Simulation summary

Cu2MgY6 in Immm
functional: r²SCAN
ρ × λ (worst axis): 54.4 ×10⁻¹⁶ Ω m²
charge-current spin polarization P_j: 15 %

ZnSrSi in P-6m2
functional: r²SCAN
ρ × λ (worst axis): 51.8 ×10⁻¹⁶ Ω m²

GaCd2Ca3 in P-3m1
functional: r²SCAN
ρ × λ (worst axis): 14.5 ×10⁻¹⁶ Ω m²

Ca2Sr in P-3m1
functional: r²SCAN
ρ × λ (worst axis): 24.4 ×10⁻¹⁶ Ω m²
charge-current spin polarization P_j: -7 %

ordered ZnGa1.5Al0.5 in P21/m
functional: r²SCAN
ρ × λ (worst axis): 33.3 ×10⁻¹⁶ Ω m²

MgTi4Ir5 in P4/mmm
functional: r²SCAN
ρ × λ (worst axis): 18.6 ×10⁻¹⁶ Ω m²

Ti4GaSe8 in R-3m
functional: r²SCAN
ρ × λ (worst axis): 215 ×10⁻¹⁶ Ω m²
charge-current spin polarization P_j: 27 %

IrCaSr2 in Pnma
functional: r²SCAN
ρ × λ (worst axis): 41.9 ×10⁻¹⁶ Ω m²

SnSrBa2N in P4/mmm
functional: r²SCAN+rVV10
ρ × λ (worst axis): 28.6 ×10⁻¹⁶ Ω m²
charge-current spin polarization P_j: -63 %

Ru6TaHf5 in Immm
functional: r²SCAN
ρ × λ (worst axis): 18.9 ×10⁻¹⁶ Ω m²

CoMnScP2 in I-4m2
functional: r²SCAN
ρ × λ (worst axis): 17.4 ×10⁻¹⁶ Ω m²

AgMg4Y5 in P4/mmm
functional: r²SCAN
ρ × λ (worst axis): 20.4 ×10⁻¹⁶ Ω m²
charge-current spin polarization P_j: -3 %

Au2Ba5O2 in C2/m
functional: r²SCAN+rVV10
ρ × λ (worst axis): 45.6 ×10⁻¹⁶ Ω m²

PdRhHf2 in C2/m
functional: r²SCAN
ρ × λ (worst axis): 16.5 ×10⁻¹⁶ Ω m²

InCoLa in C2/m
functional: r²SCAN
ρ × λ (worst axis): 63.4 ×10⁻¹⁶ Ω m²

GaZr2Si in P21/m
functional: r²SCAN
ρ × λ (worst axis): 35.4 ×10⁻¹⁶ Ω m²

In8Mg3Ba3 in Immm
functional: r²SCAN
ρ × λ (worst axis): 46.5 ×10⁻¹⁶ Ω m²

NiTi2Te4 in C2/m
functional: r²SCAN
ρ × λ (worst axis): 56.4 ×10⁻¹⁶ Ω m²
charge-current spin polarization P_j: 3 %

AuPd5Ge in P4/mmm
functional: r²SCAN
ρ × λ (worst axis): 15.4 ×10⁻¹⁶ Ω m²

Ga3Zn4MgCa2 in P-4m2
functional: r²SCAN
ρ × λ (worst axis): 15.1 ×10⁻¹⁶ Ω m²

ScLaS2 in R-3m
functional: r²SCAN
ρ × λ (worst axis): 14.2 ×10⁻¹⁶ Ω m²

CoY in R-3m
functional: r²SCAN+rVV10
ρ × λ (worst axis): 114 ×10⁻¹⁶ Ω m²

AlIn4Mg2Ba in R-3m
functional: r²SCAN
ρ × λ (worst axis): 51.0 ×10⁻¹⁶ Ω m²

Co4Ir3 in P-1
functional: r²SCAN
ρ × λ (worst axis): 9.11 ×10⁻¹⁶ Ω m²
charge-current spin polarization P_j: 10 %